Calculated properties

rev-vdW-DF2 gives the dissociation of adsorbed HCOOH into adsorbed COOH and H on CO-precovered Ir(111) (3.9 CO per nm²) (1.03 nm² cell) (remark: not checked against measurements) a ΔrE for separately adsorbed species of -0.47 eV.